Relaxed structures from a DFT study of an adlayer of atomic Al on Rh(100)

They can include metastable forms and reference structures, such as a clean host or a free molecule. Learned potentials proposed many of the starting structures, and made any amorphous part.

A slab (Al12Rh80), relaxed in rev-vdW-DF2 with the first 48 atoms held:
92
Lattice="10.7803 0 0 0 10.7803 0 0 0 22.5" pbc="T T F"
Rh 0 0 6
Rh 2.695 0 6
Rh 5.39 0 6
Rh 8.085 0 6
Rh 0 2.695 6
Rh 2.695 2.695 6
Rh 5.39 2.695 6
Rh 8.085 2.695 6
Rh 0 5.39 6
Rh 2.695 5.39 6
Rh 5.39 5.39 6
Rh 8.085 5.39 6
Rh 0 8.085 6
Rh 2.695 8.085 6
Rh 5.39 8.085 6
Rh 8.085 8.085 6
Rh 1.347 1.347 7.906
Rh 4.043 1.347 7.906
Rh 6.738 1.347 7.906
Rh 9.433 1.347 7.906
Rh 1.347 4.043 7.906
Rh 4.043 4.043 7.906
Rh 6.738 4.043 7.906
Rh 9.433 4.043 7.906
Rh 1.347 6.738 7.906
Rh 4.043 6.738 7.906
Rh 6.738 6.738 7.906
Rh 9.433 6.738 7.906
Rh 1.347 9.433 7.906
Rh 4.043 9.433 7.906
Rh 6.738 9.433 7.906
Rh 9.433 9.433 7.906
Rh 0 0 9.811
Rh 2.695 0 9.811
Rh 5.39 0 9.811
Rh 8.085 0 9.811
Rh 0 2.695 9.811
Rh 2.695 2.695 9.811
Rh 5.39 2.695 9.811
Rh 8.085 2.695 9.811
Rh 0 5.39 9.811
Rh 2.695 5.39 9.811
Rh 5.39 5.39 9.811
Rh 8.085 5.39 9.811
Rh 0 8.085 9.811
Rh 2.695 8.085 9.811
Rh 5.39 8.085 9.811
Rh 8.085 8.085 9.811
Rh 1.347 1.347 11.733
Rh 6.738 1.347 11.73
Rh 9.439 1.341 11.701
Rh 4.036 1.354 11.701
Rh 1.353 4.036 11.701
Rh 4.043 4.042 11.733
Rh 6.732 4.049 11.701
Rh 9.433 4.043 11.73
Rh 1.347 6.738 11.729
Rh 4.049 6.732 11.7
Rh 6.738 6.738 11.733
Rh 9.427 6.744 11.701
Rh 1.341 9.44 11.701
Rh 4.043 9.433 11.73
Rh 6.744 9.426 11.701
Rh 9.433 9.433 11.734
Rh 5.39 0 13.568
Rh 8.085 2.695 13.568
Rh 0 5.39 13.567
Rh 2.695 8.085 13.567
Rh 0 -0.001 13.685
Rh 8.074 0.01 13.674
Rh 2.696 2.696 13.682
Rh 5.401 2.685 13.674
Rh 10.77 2.706 13.675
Rh 2.685 5.401 13.673
Rh 5.39 5.39 13.68
Rh 8.095 5.379 13.675
Rh 0.011 8.075 13.673
Rh 5.379 8.095 13.675
Rh 8.085 8.086 13.683
Rh 2.705 10.77 13.675
Al 4.175 1.216 15.254
Al 1.349 1.349 15.286
Al 9.301 1.479 15.252
Al 6.868 3.911 15.254
Al 4.043 4.043 15.288
Al 1.217 4.176 15.254
Al 9.566 6.606 15.253
Al 6.738 6.737 15.287
Al 3.91 6.87 15.254
Al 1.48 9.299 15.254
Al 9.433 9.433 15.288
Al 6.606 9.564 15.254

A slab (Al14Rh80), relaxed in rev-vdW-DF2 with the first 48 atoms held:
94
Lattice="10.7803 0 0 0 10.7803 0 0 0 22.5" pbc="T T F"
Rh 0 0 6
Rh 2.695 0 6
Rh 5.39 0 6
Rh 8.085 0 6
Rh 0 2.695 6
Rh 2.695 2.695 6
Rh 5.39 2.695 6
Rh 8.085 2.695 6
Rh 0 5.39 6
Rh 2.695 5.39 6
Rh 5.39 5.39 6
Rh 8.085 5.39 6
Rh 0 8.085 6
Rh 2.695 8.085 6
Rh 5.39 8.085 6
Rh 8.085 8.085 6
Rh 1.347 1.347 7.906
Rh 4.043 1.347 7.906
Rh 6.738 1.347 7.906
Rh 9.433 1.347 7.906
Rh 1.347 4.043 7.906
Rh 4.043 4.043 7.906
Rh 6.738 4.043 7.906
Rh 9.433 4.043 7.906
Rh 1.347 6.738 7.906
Rh 4.043 6.738 7.906
Rh 6.738 6.738 7.906
Rh 9.433 6.738 7.906
Rh 1.347 9.433 7.906
Rh 4.043 9.433 7.906
Rh 6.738 9.433 7.906
Rh 9.433 9.433 7.906
Rh 0 0 9.811
Rh 2.695 0 9.811
Rh 5.39 0 9.811
Rh 8.085 0 9.811
Rh 0 2.695 9.811
Rh 2.695 2.695 9.811
Rh 5.39 2.695 9.811
Rh 8.085 2.695 9.811
Rh 0 5.39 9.811
Rh 2.695 5.39 9.811
Rh 5.39 5.39 9.811
Rh 8.085 5.39 9.811
Rh 0 8.085 9.811
Rh 2.695 8.085 9.811
Rh 5.39 8.085 9.811
Rh 8.085 8.085 9.811
Rh 1.348 1.347 11.714
Rh 4.031 1.347 11.703
Rh 6.738 1.348 11.714
Rh 9.444 1.348 11.703
Rh 1.348 4.032 11.703
Rh 4.043 4.043 11.726
Rh 9.433 4.043 11.726
Rh 6.738 4.054 11.703
Rh 1.348 6.738 11.714
Rh 4.054 6.738 11.703
Rh 6.738 6.738 11.714
Rh 9.422 6.738 11.703
Rh 1.348 9.444 11.703
Rh 4.043 9.433 11.726
Rh 6.738 9.422 11.703
Rh 9.433 9.433 11.726
Rh 5.398 0.007 13.62
Rh 8.078 0.007 13.62
Rh 5.398 2.688 13.62
Rh 8.078 2.688 13.621
Rh 0.007 5.398 13.62
Rh 2.688 5.398 13.62
Rh 0.007 8.078 13.62
Rh 2.688 8.078 13.62
Rh 0 0 13.701
Rh 2.695 0 13.703
Rh 0 2.695 13.702
Rh 2.695 2.695 13.703
Rh 5.391 5.391 13.701
Rh 8.085 5.391 13.701
Rh 5.391 8.085 13.702
Rh 8.085 8.085 13.702
Al 1.346 1.348 15.308
Al 4.205 1.347 15.303
Al 9.27 1.347 15.303
Al 6.738 3.88 15.304
Al 4.043 4.043 15.344
Al 9.433 4.043 15.344
Al 1.347 4.205 15.303
Al 3.881 6.738 15.303
Al 6.738 6.737 15.308
Al 9.595 6.738 15.304
Al 1.347 9.27 15.303
Al 4.043 9.432 15.344
Al 9.433 9.433 15.345
Al 6.738 9.595 15.303

A slab (Al14Rh80), relaxed in rev-vdW-DF2 with the first 48 atoms held:
94
Lattice="10.7803 0 0 0 10.7803 0 0 0 22.5" pbc="T T F"
Rh 0 0 6
Rh 2.695 0 6
Rh 5.39 0 6
Rh 8.085 0 6
Rh 0 2.695 6
Rh 2.695 2.695 6
Rh 5.39 2.695 6
Rh 8.085 2.695 6
Rh 0 5.39 6
Rh 2.695 5.39 6
Rh 5.39 5.39 6
Rh 8.085 5.39 6
Rh 0 8.085 6
Rh 2.695 8.085 6
Rh 5.39 8.085 6
Rh 8.085 8.085 6
Rh 1.347 1.347 7.906
Rh 4.043 1.347 7.906
Rh 6.738 1.347 7.906
Rh 9.433 1.347 7.906
Rh 1.347 4.043 7.906
Rh 4.043 4.043 7.906
Rh 6.738 4.043 7.906
Rh 9.433 4.043 7.906
Rh 1.347 6.738 7.906
Rh 4.043 6.738 7.906
Rh 6.738 6.738 7.906
Rh 9.433 6.738 7.906
Rh 1.347 9.433 7.906
Rh 4.043 9.433 7.906
Rh 6.738 9.433 7.906
Rh 9.433 9.433 7.906
Rh 0 0 9.811
Rh 2.695 0 9.811
Rh 5.39 0 9.811
Rh 8.085 0 9.811
Rh 0 2.695 9.811
Rh 2.695 2.695 9.811
Rh 5.39 2.695 9.811
Rh 8.085 2.695 9.811
Rh 0 5.39 9.811
Rh 2.695 5.39 9.811
Rh 5.39 5.39 9.811
Rh 8.085 5.39 9.811
Rh 0 8.085 9.811
Rh 2.695 8.085 9.811
Rh 5.39 8.085 9.811
Rh 8.085 8.085 9.811
Rh 1.348 1.347 11.699
Rh 4.049 1.347 11.705
Rh 6.738 1.348 11.724
Rh 9.427 1.348 11.705
Rh 1.347 4.043 11.684
Rh 4.037 4.043 11.729
Rh 6.738 4.043 11.716
Rh 9.438 4.043 11.729
Rh 1.348 6.738 11.699
Rh 4.049 6.738 11.705
Rh 6.738 6.738 11.724
Rh 9.427 6.738 11.705
Rh 1.348 9.433 11.684
Rh 4.037 9.433 11.729
Rh 6.738 9.433 11.716
Rh 9.438 9.433 11.729
Rh 0.024 0.007 13.624
Rh 2.671 0.007 13.625
Rh 0.025 2.688 13.625
Rh 2.671 2.688 13.624
Rh 0.024 5.397 13.625
Rh 2.671 5.397 13.625
Rh 0.024 8.078 13.624
Rh 2.671 8.078 13.625
Rh 5.38 0.005 13.698
Rh 8.095 0.005 13.697
Rh 5.38 2.69 13.698
Rh 8.095 2.69 13.699
Rh 5.38 5.395 13.697
Rh 8.096 5.395 13.699
Rh 5.38 8.08 13.699
Rh 8.095 8.081 13.698
Al 3.867 1.348 15.296
Al 6.738 1.347 15.341
Al 9.609 1.347 15.296
Al 1.348 4.043 15.262
Al 3.989 4.043 15.328
Al 6.737 4.043 15.349
Al 9.487 4.043 15.327
Al 3.867 6.737 15.296
Al 6.737 6.737 15.341
Al 9.609 6.738 15.296
Al 1.347 9.433 15.262
Al 3.988 9.433 15.328
Al 6.738 9.433 15.35
Al 9.486 9.433 15.329

A slab (Al14Rh80), relaxed in rev-vdW-DF2 with the first 48 atoms held:
94
Lattice="10.7803 0 0 0 10.7803 0 0 0 22.5" pbc="T T F"
Rh 0 0 6
Rh 2.695 0 6
Rh 5.39 0 6
Rh 8.085 0 6
Rh 0 2.695 6
Rh 2.695 2.695 6
Rh 5.39 2.695 6
Rh 8.085 2.695 6
Rh 0 5.39 6
Rh 2.695 5.39 6
Rh 5.39 5.39 6
Rh 8.085 5.39 6
Rh 0 8.085 6
Rh 2.695 8.085 6
Rh 5.39 8.085 6
Rh 8.085 8.085 6
Rh 1.347 1.347 7.906
Rh 4.043 1.347 7.906
Rh 6.738 1.347 7.906
Rh 9.433 1.347 7.906
Rh 1.347 4.043 7.906
Rh 4.043 4.043 7.906
Rh 6.738 4.043 7.906
Rh 9.433 4.043 7.906
Rh 1.347 6.738 7.906
Rh 4.043 6.738 7.906
Rh 6.738 6.738 7.906
Rh 9.433 6.738 7.906
Rh 1.347 9.433 7.906
Rh 4.043 9.433 7.906
Rh 6.738 9.433 7.906
Rh 9.433 9.433 7.906
Rh 0 0 9.811
Rh 2.695 0 9.811
Rh 5.39 0 9.811
Rh 8.085 0 9.811
Rh 0 2.695 9.811
Rh 2.695 2.695 9.811
Rh 5.39 2.695 9.811
Rh 8.085 2.695 9.811
Rh 0 5.39 9.811
Rh 2.695 5.39 9.811
Rh 5.39 5.39 9.811
Rh 8.085 5.39 9.811
Rh 0 8.085 9.811
Rh 2.695 8.085 9.811
Rh 5.39 8.085 9.811
Rh 8.085 8.085 9.811
Rh 1.35 1.339 11.705
Rh 4.037 1.347 11.72
Rh 6.739 1.346 11.718
Rh 9.431 1.346 11.732
Rh 1.351 4.046 11.704
Rh 4.05 4.035 11.685
Rh 6.738 4.048 11.72
Rh 9.424 4.045 11.705
Rh 1.34 6.745 11.684
Rh 4.039 6.734 11.704
Rh 6.747 6.735 11.705
Rh 9.432 6.732 11.72
Rh 1.353 9.433 11.72
Rh 4.04 9.442 11.705
Rh 6.739 9.434 11.732
Rh 9.431 9.434 11.718
Rh 2.695 5.39 13.549
Rh 0.012 2.707 13.605
Rh 2.69 2.719 13.635
Rh 0.024 5.385 13.635
Rh 5.367 5.395 13.635
Rh 2.7 8.062 13.635
Rh 5.378 8.073 13.605
Rh 0.015 0.001 13.705
Rh 2.695 0 13.712
Rh 8.085 0 13.713
Rh 5.376 2.71 13.665
Rh 8.086 2.71 13.705
Rh 8.085 5.39 13.712
Rh 0.015 8.071 13.664
Rh 8.084 8.071 13.705
Rh 5.376 10.779 13.705
Al 4.016 1.396 15.325
Al 6.723 1.363 15.345
Al 9.463 1.377 15.349
Al 1.349 1.513 15.306
Al 9.598 4.044 15.305
Al 6.689 4.069 15.325
Al 3.883 4.202 15.26
Al 1.507 6.578 15.26
Al 6.572 6.737 15.306
Al 9.482 6.711 15.325
Al 4.042 9.267 15.305
Al 1.374 9.384 15.325
Al 6.708 9.403 15.349
Al 9.448 9.417 15.345

A slab (Al14Rh80), relaxed in rev-vdW-DF2 with the first 48 atoms held:
94
Lattice="10.7803 0 0 0 10.7803 0 0 0 22.5" pbc="T T F"
Rh 0 0 6
Rh 2.695 0 6
Rh 5.39 0 6
Rh 8.085 0 6
Rh 0 2.695 6
Rh 2.695 2.695 6
Rh 5.39 2.695 6
Rh 8.085 2.695 6
Rh 0 5.39 6
Rh 2.695 5.39 6
Rh 5.39 5.39 6
Rh 8.085 5.39 6
Rh 0 8.085 6
Rh 2.695 8.085 6
Rh 5.39 8.085 6
Rh 8.085 8.085 6
Rh 1.347 1.347 7.906
Rh 4.043 1.347 7.906
Rh 6.738 1.347 7.906
Rh 9.433 1.347 7.906
Rh 1.347 4.043 7.906
Rh 4.043 4.043 7.906
Rh 6.738 4.043 7.906
Rh 9.433 4.043 7.906
Rh 1.347 6.738 7.906
Rh 4.043 6.738 7.906
Rh 6.738 6.738 7.906
Rh 9.433 6.738 7.906
Rh 1.347 9.433 7.906
Rh 4.043 9.433 7.906
Rh 6.738 9.433 7.906
Rh 9.433 9.433 7.906
Rh 0 0 9.811
Rh 2.695 0 9.811
Rh 5.39 0 9.811
Rh 8.085 0 9.811
Rh 0 2.695 9.811
Rh 2.695 2.695 9.811
Rh 5.39 2.695 9.811
Rh 8.085 2.695 9.811
Rh 0 5.39 9.811
Rh 2.695 5.39 9.811
Rh 5.39 5.39 9.811
Rh 8.085 5.39 9.811
Rh 0 8.085 9.811
Rh 2.695 8.085 9.811
Rh 5.39 8.085 9.811
Rh 8.085 8.085 9.811
Rh 1.348 1.348 11.729
Rh 4.044 1.348 11.723
Rh 9.431 1.348 11.723
Rh 6.738 1.359 11.696
Rh 1.348 4.042 11.729
Rh 4.044 4.042 11.723
Rh 6.738 4.031 11.696
Rh 9.431 4.042 11.723
Rh 1.348 6.739 11.717
Rh 4.04 6.746 11.711
Rh 6.738 6.734 11.682
Rh 9.436 6.746 11.711
Rh 1.348 9.431 11.717
Rh 4.04 9.425 11.711
Rh 6.738 9.437 11.682
Rh 9.436 9.425 11.711
Rh 5.41 5.403 13.601
Rh 8.065 5.403 13.601
Rh 5.429 8.085 13.582
Rh 8.046 8.085 13.582
Rh 5.41 10.768 13.601
Rh 8.065 10.768 13.601
Rh 2.704 2.695 13.71
Rh 5.408 2.695 13.705
Rh 8.068 2.695 13.706
Rh 10.772 2.695 13.709
Rh 2.708 5.406 13.7
Rh 10.767 5.406 13.7
Rh 2.713 8.085 13.696
Rh 10.763 8.085 13.696
Rh 2.708 10.765 13.7
Rh 10.767 10.765 13.7
Al 6.738 1.193 15.306
Al 4.081 1.313 15.339
Al 9.395 1.313 15.339
Al 4.081 4.077 15.339
Al 9.395 4.077 15.339
Al 6.738 4.197 15.306
Al 1.347 6.75 15.332
Al 4.256 6.764 15.291
Al 9.219 6.764 15.292
Al 1.347 9.421 15.332
Al 4.256 9.406 15.291
Al 9.219 9.406 15.292
Al 1.348 1.335 15.352
Al 1.347 4.055 15.352

A slab (Al16Rh80), relaxed in rev-vdW-DF2 with the first 48 atoms held:
96
Lattice="10.7803 0 0 0 10.7803 0 0 0 22.5" pbc="T T F"
Rh 0 0 6
Rh 2.695 0 6
Rh 5.39 0 6
Rh 8.085 0 6
Rh 0 2.695 6
Rh 2.695 2.695 6
Rh 5.39 2.695 6
Rh 8.085 2.695 6
Rh 0 5.39 6
Rh 2.695 5.39 6
Rh 5.39 5.39 6
Rh 8.085 5.39 6
Rh 0 8.085 6
Rh 2.695 8.085 6
Rh 5.39 8.085 6
Rh 8.085 8.085 6
Rh 1.347 1.347 7.906
Rh 4.043 1.347 7.906
Rh 6.738 1.347 7.906
Rh 9.433 1.347 7.906
Rh 1.347 4.043 7.906
Rh 4.043 4.043 7.906
Rh 6.738 4.043 7.906
Rh 9.433 4.043 7.906
Rh 1.347 6.738 7.906
Rh 4.043 6.738 7.906
Rh 6.738 6.738 7.906
Rh 9.433 6.738 7.906
Rh 1.347 9.433 7.906
Rh 4.043 9.433 7.906
Rh 6.738 9.433 7.906
Rh 9.433 9.433 7.906
Rh 0 0 9.811
Rh 2.695 0 9.811
Rh 5.39 0 9.811
Rh 8.085 0 9.811
Rh 0 2.695 9.811
Rh 2.695 2.695 9.811
Rh 5.39 2.695 9.811
Rh 8.085 2.695 9.811
Rh 0 5.39 9.811
Rh 2.695 5.39 9.811
Rh 5.39 5.39 9.811
Rh 8.085 5.39 9.811
Rh 0 8.085 9.811
Rh 2.695 8.085 9.811
Rh 5.39 8.085 9.811
Rh 8.085 8.085 9.811
Rh 1.347 1.347 11.706
Rh 4.042 1.347 11.706
Rh 6.737 1.347 11.706
Rh 9.433 1.347 11.706
Rh 1.347 4.042 11.706
Rh 4.042 4.042 11.706
Rh 6.737 4.042 11.705
Rh 9.433 4.042 11.706
Rh 1.347 6.737 11.706
Rh 4.042 6.737 11.706
Rh 6.737 6.737 11.706
Rh 9.433 6.737 11.706
Rh 1.347 9.433 11.706
Rh 4.042 9.433 11.706
Rh 6.737 9.433 11.706
Rh 9.433 9.433 11.706
Rh 2.694 2.694 13.675
Rh 5.389 2.694 13.674
Rh 8.084 2.694 13.673
Rh 10.779 2.694 13.674
Rh 2.694 5.389 13.673
Rh 5.389 5.389 13.673
Rh 8.084 5.389 13.673
Rh 10.779 5.389 13.673
Rh 2.694 8.084 13.673
Rh 5.389 8.084 13.673
Rh 8.084 8.084 13.674
Rh 10.779 8.084 13.674
Rh 2.694 10.779 13.675
Rh 5.389 10.779 13.674
Rh 8.084 10.779 13.674
Rh 10.779 10.779 13.674
Al 1.348 1.348 15.353
Al 4.044 1.348 15.353
Al 6.739 1.348 15.356
Al 9.433 1.348 15.356
Al 1.348 4.044 15.355
Al 4.043 4.044 15.355
Al 6.739 4.044 15.353
Al 9.433 4.044 15.353
Al 1.349 6.738 15.355
Al 4.044 6.738 15.355
Al 6.739 6.738 15.351
Al 9.433 6.738 15.351
Al 1.348 9.433 15.355
Al 4.043 9.433 15.355
Al 6.739 9.433 15.354
Al 9.433 9.433 15.354

A slab (Al16Rh80), relaxed in rev-vdW-DF2 with the first 48 atoms held:
96
Lattice="10.7803 0 0 0 10.7803 0 0 0 22.5" pbc="T T F"
Rh 0 0 6
Rh 2.695 0 6
Rh 5.39 0 6
Rh 8.085 0 6
Rh 0 2.695 6
Rh 2.695 2.695 6
Rh 5.39 2.695 6
Rh 8.085 2.695 6
Rh 0 5.39 6
Rh 2.695 5.39 6
Rh 5.39 5.39 6
Rh 8.085 5.39 6
Rh 0 8.085 6
Rh 2.695 8.085 6
Rh 5.39 8.085 6
Rh 8.085 8.085 6
Rh 1.347 1.347 7.906
Rh 4.043 1.347 7.906
Rh 6.738 1.347 7.906
Rh 9.433 1.347 7.906
Rh 1.347 4.043 7.906
Rh 4.043 4.043 7.906
Rh 6.738 4.043 7.906
Rh 9.433 4.043 7.906
Rh 1.347 6.738 7.906
Rh 4.043 6.738 7.906
Rh 6.738 6.738 7.906
Rh 9.433 6.738 7.906
Rh 1.347 9.433 7.906
Rh 4.043 9.433 7.906
Rh 6.738 9.433 7.906
Rh 9.433 9.433 7.906
Rh 0 0 9.811
Rh 2.695 0 9.811
Rh 5.39 0 9.811
Rh 8.085 0 9.811
Rh 0 2.695 9.811
Rh 2.695 2.695 9.811
Rh 5.39 2.695 9.811
Rh 8.085 2.695 9.811
Rh 0 5.39 9.811
Rh 2.695 5.39 9.811
Rh 5.39 5.39 9.811
Rh 8.085 5.39 9.811
Rh 0 8.085 9.811
Rh 2.695 8.085 9.811
Rh 5.39 8.085 9.811
Rh 8.085 8.085 9.811
Rh 1.331 1.348 11.722
Rh 4.043 1.348 11.658
Rh 6.754 1.348 11.722
Rh 1.331 4.043 11.722
Rh 4.042 4.043 11.658
Rh 6.754 4.043 11.722
Rh 1.331 6.738 11.722
Rh 4.043 6.739 11.658
Rh 6.754 6.738 11.722
Rh 1.331 9.433 11.722
Rh 4.043 9.434 11.658
Rh 6.754 9.434 11.722
Rh 9.433 1.347 11.754
Rh 9.432 4.043 11.754
Rh 9.433 6.738 11.754
Rh 9.433 9.433 11.754
Rh 2.742 0 13.572
Rh 5.343 0.001 13.572
Rh 2.741 2.695 13.572
Rh 5.343 2.696 13.572
Rh 2.742 5.39 13.572
Rh 5.344 5.392 13.572
Rh 2.742 8.085 13.572
Rh 5.343 8.086 13.572
Rh 0.038 0 13.771
Rh 8.046 0 13.771
Rh 0.037 2.695 13.765
Rh 8.047 2.695 13.77
Rh 0.039 5.389 13.768
Rh 8.048 5.389 13.769
Rh 0.039 8.084 13.773
Rh 8.047 8.084 13.769
Al 1.557 1.348 15.313
Al 6.527 1.349 15.313
Al 1.558 4.043 15.313
Al 6.528 4.044 15.313
Al 1.558 6.738 15.314
Al 6.528 6.739 15.313
Al 1.558 9.433 15.313
Al 6.527 9.434 15.314
Al 9.432 1.35 15.355
Al 9.434 4.044 15.356
Al 9.433 6.738 15.355
Al 9.432 9.434 15.355
Al 4.042 2.693 15.808
Al 4.043 5.388 15.807
Al 4.043 8.083 15.807
Al 4.042 10.779 15.807

A slab (Rh80), relaxed in rev-vdW-DF2 with the first 48 atoms held:
80
Lattice="10.7803 0 0 0 10.7803 0 0 0 22.5" pbc="T T F"
Rh 0 0 6
Rh 2.695 0 6
Rh 5.39 0 6
Rh 8.085 0 6
Rh 0 2.695 6
Rh 2.695 2.695 6
Rh 5.39 2.695 6
Rh 8.085 2.695 6
Rh 0 5.39 6
Rh 2.695 5.39 6
Rh 5.39 5.39 6
Rh 8.085 5.39 6
Rh 0 8.085 6
Rh 2.695 8.085 6
Rh 5.39 8.085 6
Rh 8.085 8.085 6
Rh 1.347 1.347 7.906
Rh 4.043 1.347 7.906
Rh 6.738 1.347 7.906
Rh 9.433 1.347 7.906
Rh 1.347 4.043 7.906
Rh 4.043 4.043 7.906
Rh 6.738 4.043 7.906
Rh 9.433 4.043 7.906
Rh 1.347 6.738 7.906
Rh 4.043 6.738 7.906
Rh 6.738 6.738 7.906
Rh 9.433 6.738 7.906
Rh 1.347 9.433 7.906
Rh 4.043 9.433 7.906
Rh 6.738 9.433 7.906
Rh 9.433 9.433 7.906
Rh 0 0 9.811
Rh 2.695 0 9.811
Rh 5.39 0 9.811
Rh 8.085 0 9.811
Rh 0 2.695 9.811
Rh 2.695 2.695 9.811
Rh 5.39 2.695 9.811
Rh 8.085 2.695 9.811
Rh 0 5.39 9.811
Rh 2.695 5.39 9.811
Rh 5.39 5.39 9.811
Rh 8.085 5.39 9.811
Rh 0 8.085 9.811
Rh 2.695 8.085 9.811
Rh 5.39 8.085 9.811
Rh 8.085 8.085 9.811
Rh 1.348 1.347 11.735
Rh 4.042 1.348 11.735
Rh 6.737 1.348 11.734
Rh 9.433 1.348 11.734
Rh 1.347 4.043 11.734
Rh 4.042 4.043 11.735
Rh 6.737 4.043 11.734
Rh 9.433 4.043 11.734
Rh 1.347 6.738 11.735
Rh 4.042 6.738 11.734
Rh 6.737 6.738 11.735
Rh 9.432 6.738 11.734
Rh 1.348 9.433 11.734
Rh 4.042 9.433 11.734
Rh 6.737 9.433 11.735
Rh 9.432 9.433 11.735
Rh 0.001 0 13.557
Rh 2.696 0 13.556
Rh 5.391 0 13.558
Rh 8.086 0.001 13.557
Rh 0.001 2.695 13.557
Rh 2.697 2.696 13.557
Rh 5.392 2.695 13.557
Rh 8.087 2.696 13.557
Rh 0.001 5.39 13.557
Rh 2.696 5.391 13.557
Rh 5.391 5.39 13.557
Rh 8.086 5.391 13.557
Rh 0.001 8.085 13.557
Rh 2.696 8.086 13.557
Rh 5.391 8.085 13.557
Rh 8.086 8.086 13.557
